RbAg3Br6 in P1, neutral vacancy on the Br sublattice (V_Br) (site 1 of 6), 30-atom cell by HSE => calculated widest DOS gap near the Fermi level EF 2.374 eV, calculated energy separation between the highest filled and lowest empty states 0.377 eV, net spin magnetization integrated over the cell 1 μB, maximum site-projected spin moment 0.238 μB
La2Rh2Zn, (001)-oriented slab, about 12 Å thick (on the ordered crystal's own axes), with Pt for the outermost Rh by optPBE-vdW => electron work function 3.87 eV
SrCu2Sn(10-10) surface in P63/mmc, 7.6 Å film by EV93 => electron work function 2.87 eV
ReCl2Br2 in Immm, S substituting for Cl, 1 in 12 by rVV10 => calculated energy separation between the highest filled and lowest empty states 0.125 eV
Zr4TiIn3(100) surface in I4/mmm, 6.5 Å film by HSE03 (remark: doubtful: it includes the strain energy of another functional's geometry) => γ_surf 1.53 J/m^2
MgPdF6 in R-3, Be substitutional on Mg (Be_Mg), 1 in 4 by r2SCANh => calculated widest DOS gap near the Fermi level EF 3.322 eV, calculated energy separation between the highest filled and lowest empty states 3.322 eV
Zn3GaO4 in I-42m, neutral Ga-on-Zn antisite (site 2 of 2), 32-atom cell, from the pure elements by GGA-PBEsol => formation enthalpy 1.00 eV
FeZrBr6 in C2/m, S substitutional on Br (S_Br) (site 2 of 2), 1 in 24 by TASK (remark: doubtful: the run may have ended in a false, metastable or unconverged electronic or spin state) => maximum site-projected spin moment 3.899 μB